DFT results

| Compound | Symmetry | Case | Functional | Remark | Specific surface energy [J/m^2] |
|---|---|---|---|---|---|
| Mn4FeGe3 | P-31m | (2-1-12) surface | r2SCAN | - | 1.27 |
| LuNiAl | #189 | (112̄0) surface, spin-unpolarized | r2SCAN | - | 1.64 |
| Mg3MoO6 | R-3 | (12-32) surface | r2SCAN | perhaps lowered by a distortion | 1.04 |
| Ga4SiO8 | C2/m | (40-3) surface | r2SCAN | - | 1.16 |
| Nb2V | I4/mmm | (001) surface | r2SCAN | - | 2.36 |
| Mg₂ZnO₃ | #71 | (130) surface | r2SCAN | - | 0.99 |
| BaPdO₃ | #221 | (221) surface | r2SCAN | - | 0.93 |
| Ca₂Hg | #62 | (101) surface | r2SCAN | - | 0.64 |
| hexagonal Mn3Ge | P63/mmc | (20-21) surface | r2SCAN | - | 1.32 |
| Cu₅Au | #65 | (151) surface | r2SCAN | - | 1.52 |
| TiSi₂O₆ | #15 | (100) surface | r2SCAN | - | 0.76 |
| La₃AlO₆ | #36 | (221) surface | r2SCAN | may be polar | 1.02 |
| Cu₃SnTe₄ | #121 | (213) surface | r2SCAN+rVV10 | - | 0.58 |
| NaNi₄Zn₈ | #139 | (110) surface, spin-unpolarized | r2SCAN | - | 1.34 |
| ZrCuSiP | P4/nmm | (102) surface | r2SCAN | - | 1.53 |
| PrRh2Ge2 | I4/mmm | (105) surface | r2SCAN | - | 1.33 |
| Hf2GaC | P63/mmc | (10-10) surface | r2SCAN | - | 1.96 |
| Ca₃Hg₂ | #127 | (210) surface | r2SCAN | - | 0.66 |
| BaZnO₂ | #152 | (011̄2) surface | r2SCAN | - | 0.84 |
| Cu₂AlBSe₄ | #82 | (101) surface | r2SCAN | - | 0.38 |
| Y₂ZrN₃ | #12 | (101̄) surface | r2SCAN | - | 1.28 |
| Li₂AlF₅ | #63 | (010) surface | r2SCAN | - | 0.41 |
| Hf4GaC2 | Cmcm | (130) surface | r2SCAN | - | 1.94 |
| Cu3FeS4 | I-42m | (001) surface | r2SCAN | - | 0.62 |
| Nb2CP | P63/mmc | (20-21) surface | PBEsol | - | 2.26 |
| YCoSi₂ | #63 | (100) surface, spin-unpolarized | r2SCAN | - | 1.77 |
| Al₂SbAs | #122 | (102) surface | r2SCAN+rVV10 | - | 0.85 |
| AlF3 | P4/nmm | (100) surface | r2SCAN | - | 1.06 |
| BaMg₅Zn₂ | #71 | (001) surface | r2SCAN | - | 0.77 |
| B20 RuSi | - | (110) surface | r2SCAN | - | 2.38 |
| La3Ga2Al9 | Immm | (123) surface | r2SCAN | - | 0.87 |
| MnCo₂Ga₈ | #65 | (310) surface | r2SCAN | - | 1.07 |